Simulation summary

(110) B2 ScAg surface (Pm-3m), film thickness 9.6 Å | PBEsol | nearest-neighbor distance averaged over all atoms: 2.828 Å | geometric slab thickness excluding atomic radii: 7.236 Å | minimum atomic pair distance r_min: 2.806 Å
(110) ordered Hf0.5Ti0.5Si surface (P21/m), film thickness 6.0 Å | PBE | nearest-neighbor distance averaged over all atoms: 2.500 Å | geometric slab thickness excluding atomic radii: 4.799 Å | minimum atomic pair distance r_min: 2.385 Å
rock-salt MnO (Fm-3m), (001) surface, 6.5 Å film | PBEsol (remark: not the ground state) | nearest-neighbor distance averaged over all atoms: 2.170 Å | geometric slab thickness excluding atomic radii: 4.477 Å | minimum atomic pair distance r_min: 2.170 Å
SrB6 (Pm-3m), (110) surface, 14.7 Å film | PBEsol | nearest-neighbor distance averaged over all atoms: 1.876 Å | geometric slab thickness excluding atomic radii: 13.50 Å | minimum atomic pair distance r_min: 1.631 Å
(010) FeNiB surface (Ima2), film thickness 7.5 Å | PBEsol | nearest-neighbor distance averaged over all atoms: 2.030 Å | geometric slab thickness excluding atomic radii: 6.534 Å | minimum atomic pair distance r_min: 1.905 Å
(110) anatase hafnium oxide surface, film thickness 7.1 Å | PBE | nearest-neighbor distance averaged over all atoms: 2.003 Å | geometric slab thickness excluding atomic radii: 5.912 Å | minimum atomic pair distance r_min: 1.947 Å
In2Ga4SeS5 (Cm), ultrathin sheet, 1L nanosheet | r²SCAN+D3(BJ) | nearest-neighbor distance averaged over all atoms: 2.390 Å | separation of the outermost nuclei along the surface normal: 5.148 Å | a: 3.699 Å | b: 19.22 Å
gold (Au), slab model of the (111) surface, approximately 7 Å thick, with Pd on the outermost Au sites | PBEsol | nearest-neighbor distance averaged over all atoms: 2.780 Å | separation of the outermost nuclei along the surface normal: 4.437 Å | nearest-neighbor distance between a substituted site and the rest of the film: 2.780 Å
auricupride (AuCu3), (111) surface plane, film thickness 8.6 Å | PBEsol | nearest-neighbor distance averaged over all atoms: 2.576 Å | geometric slab thickness excluding atomic radii: 6.513 Å | minimum atomic pair distance r_min: 2.548 Å
(11-20) ordered Ga0.5Al0.5As surface (R3m), film thickness 6.0 Å | r2SCAN | nearest-neighbor distance averaged over all atoms: 2.438 Å | geometric slab thickness excluding atomic radii: 4.479 Å | minimum atomic pair distance r_min: 2.418 Å
(100) Cs2PdI6 surface (I4/mmm), film thickness 4.6 Å | r2SCAN | nearest-neighbor distance averaged over all atoms: 2.974 Å | geometric slab thickness excluding atomic radii: 3.754 Å | minimum atomic pair distance r_min: 2.668 Å
W2Si3Ge (Amm2), (010) surface, 6.9 Å film | r2SCAN | nearest-neighbor distance averaged over all atoms: 2.520 Å | geometric slab thickness excluding atomic radii: 5.113 Å | minimum atomic pair distance r_min: 2.466 Å